Calculated properties

At the DFT-r2SCAN level, an O atom (neighbours Ga at 1.94 Å (which has 3 O), Zn at 2.10 Å (4 O), In at 2.22 Å (4 O), In at 2.35 Å (5 O); H at 1.90 Å; 1.9 Å from the defect) at an O vacancy holding two H (charge +1; as two H on metals; the missing O was bonded to 2 In and 1 Ga; nearest metals Ga at 1.7 Å, In at 2.0 Å, In at 2.4 Å, Ga at 3.3 Å and Zn at 3.9 Å) in amorphous InGaZnO4 of low density (4.75 g/cm³) (remark: a learned potential made the glass; the structure isn't a minimum in HSE06; this form is never the stable one in HSE06) shows a spin-up minus spin-down s-electron count in the atomic PAW sphere of 0.011 electrons and an on-site p spin magnetisation within the PAW radius of 0.175 electrons. According to transition-state theory on r²SCAN+rVV10, (2,4-dimethylpentadienyl)(ethylcyclopentadienyl)ruthenium adsorbed on a full inhibitor layer of bis(dimethylamino)dimethylsilane (bound by SiMe2(NMe2)2 + H* → SiC4H12N* + C2H7N; 2.1 per nm²) on amorphous SiO2 with 4.1 OH per 100 Å² of surface (1.45 nm² cell, gas at 10 Pa) (remark: not checked against measurements; one patch of a glass that a learned potential made; the slab has a lower form; with estimated vibrations) has a base-10 logarithm of the equilibrium fractional coverage of the intact adsorbate at 250 °C, without reactions of -8.1.